{"compound": "rhombohedral Sn2P2S6", "space_group": "R-3", "system": "mobile electrons", "method": "r2SCAN + spin-orbit coupling", "Seebeck coefficient at 300 K (doping 1e+18 per cm³) [μV/K]": -642, "Seebeck coefficient at 300 K (doping 1e+19 per cm³) [μV/K]": -443, "Seebeck coefficient at 300 K (doping 1e+20 per cm³) [μV/K]": -246, "Seebeck coefficient at 300 K (doping 1e+21 per cm³) [μV/K]": -69}
{"compound": "tetragonal Ru4Ta3Mg", "space_group": "I4/mmm", "method": "PBEsol + spin-orbit coupling", "electron phonon coupling lambda": 0.41, "three lowest branches share of lambda [%]": 18, "superconducting temperature [K]": 0.36, "superconducting temperature anisotropic [K]": 0.84, "superconducting temperature by McMillan's formula [K]": 0.41, "superconducting temperature by Allen and Dynes formula [K]": 0.42}